compound & system & functional & remark & result \\
\hline
free-standing (011) slab of polar orthorhombic (Pca21) HfO$_2$ with 8 cation layers & polar axis c, at -3% biaxial strain, with 1 × (OH⁻ added on the positive face and H⁺ added on the negative face) per 35 Å² cell & one-shot HSE06 on r2SCAN+rVV10 orbitals and geometries & this method missed its lab check; it may have no barrier to the lower form; sensitive to the arrangement of H; only metastable; the k-mesh can miss a band edge & ionisation potential from the bulk valence band maximum at the positively polarised face 7.94 eV; ionization energy from the bulk VBM at the negative polar surface 7.26 eV \\
a free-standing (011) film of 8 cation layers cut from monoclinic (P21/c) ZrO2 & with 1 × (O replaced by NH) on each face per 38 Å² cell & HSE06 on r2SCAN+rVV10 geometries & this method missed its lab check; sensitive to the arrangement of H; the k-mesh can miss a band edge & IE from the bulk valence band edge (two-face mean) 6.98 eV \\
slab model of the monoclinic Hf$_{0.5}$Zr$_{0.5}$O$_2$ (010) surface (P21/c, free-standing, 6 cation layers) & Hf and Zr in alternate planes, in-plane lattice relaxed, with areas as cut, bare & one-shot HSE06 on r2SCAN+rVV10 orbitals and geometries & this method missed its lab check; the k-mesh can miss a band edge & ionisation energy from the bulk band edge (face with the higher vacuum level) 8.89 eV; bulk-referenced ionization potential on the side with the lower vacuum level 8.86 eV \\
free-standing (11-20) film of 5 cation layers cut from hexagonal (P-3m1) La2O3 & indexed on a 3.9 × 3.9 × 6.1 Å cell, bare & HSE06 on r2SCAN+rVV10 geometries & not checked against measurements; the k-mesh can miss a band edge & mean IE of the two faces 4.64 eV; electron affinity χ (two-surface average) 0.87 eV; theoretical band gap (counting any surface states) 3.8 eV \\